compound & space group & case & method & remark & result \\
\hline
exchange reaction ScCl$_{3}$(g) + GeH$_{4}$(g) → ScHCl$_{2}$(g) + GeH$_{3}$Cl(g) & - & - & r2SCAN-D4//ωB97X-D3(BJ) & not checked against measurements & reaction enthalpy at 298 K 163.9 kJ/mol \\
polar orthorhombic hafnium(IV) oxide & Pca2$_{1}$ & C–Si complex (CO–SiHf), charge +4, at a 4-fold site of O, C1 symmetry, local vibrational mode: the highest of 5, mainly a stretch of O-C & DFT-r2SCAN & its lab check passed, but had no case like this & harmonic wavenumber 1438 cm-1; harmonic wavenumber (¹³C in place of ¹²C at the defect's C) 1402 cm-1; harmonic wavenumber (³⁰Si in place of ²⁸Si at the defect's Si) 1437 cm-1; harmonic wavenumber (¹⁸O in place of ¹⁶O at an O 1.28 Å from the defect's C) 1416 cm-1 \\
NbC (columbium carbide) & Fm$\bar{3}$m & vacancy-mediated migration of Na, Nb sublattice, paired with V_Nb, rich limits at the elemental references or the onset of spontaneous vacancy formation, other compounds not considered & optB86b-vdW on r2SCAN geometries & the same calculation in r2SCAN missed its lab check; an upper bound; diffusion in real samples may be far faster & activation energy of diffusion with equilibrium vacancies (Nb-rich) 8.12 eV; activation energy of diffusion with equilibrium vacancies (C-rich) 7.99 eV \\
bare WC(0001), ending in W & - & ordered monolayer of the carboxylic acid C9H18O2 (R-COOH → RCOO* + ½ H2, R = octyl), 3.9 molecules per nm², 2 per cell & rev-vdW-DF2 & a carboxylate has bent over, and binds through its carbon too & number of gauche bonds in the tails 0 per cell; mean number of bonds to the surface 3.5 per molecule; mean bond length from the molecule's O to the surface's W 2.06 Å; mean bond length from the molecule's C to the surface's W 2.50 Å \\
dissociative electron attachment to gas-phase CoCl$_{2}$(THF) yielding Cl and CoCl(THF)⁻ as a loosely bound ion–neutral complex & - & thf: tetrahydrofuran & PBE0-D3(BJ)//ωB97X-D3(BJ) & not checked against measurements & thermochemical threshold energy at 0 K 3.46 eV \\
tetragonal (P42/nmc) Hf0.5Zr0.5O2 with Y on 6.25% of the cation sites and P on 6.25% of the cation sites & - & stress-free, one quasi-random Hf14Zr14Y2P2O64 cell & DFT-r2SCAN & not checked against measurements; the tetragonal cell is distorted, and is tetragonal only on average & mean optical permittivity 4.69 \\
silicon vacancy near the interface of pseudomorphic silicon on Si$_{0.75}$Ge$_{0.25}$(001) & - & d = 2.1 Å from interface 1 into Si$_{0.75}$Ge$_{0.25}$, NN: 4 Si & DFT-HSE06 & one site in one model; a nearby site is lower; a lower state of another sort isn't counted; this method missed its lab check; includes rebonding & vertical level above valence band of Si0.75Ge0.25 (charge -1 to -2) 1.00 eV; relaxation energy after the vertical transition (charge -1 to -2) 0.39 eV; vertical level above valence band of Si0.75Ge0.25 (charge -2 to -1) 0.49 eV; relaxation energy after the vertical transition (charge -2 to -1) 0.12 eV; mass-weighted displacement ΔQ between the charge states (-1/-2) 7.3 amu^½ Å \\
gas-phase addition of HBr to MoO$_{2}$Br$_{2}$ to form MoO(OH)Br$_{3}$ & - & - & transition-state theory with Eckart tunneling on ωB97M-V//ωB97X-D3(BJ) & not checked against measurements; part of the path wasn't followed, so the barrier may be higher; may be far slower at low pressure & log10 of the rate constant in cm³ molecule⁻¹ s⁻¹ (100 °C, high-pressure limit) -22.3; log10 of the rate constant in cm³ molecule⁻¹ s⁻¹ (200 °C, high-pressure limit) -20.5; log10 of the rate constant in cm³ molecule⁻¹ s⁻¹ (300 °C, high-pressure limit) -19.3; log10 of the rate constant in cm³ molecule⁻¹ s⁻¹ (400 °C, high-pressure limit) -18.4 \\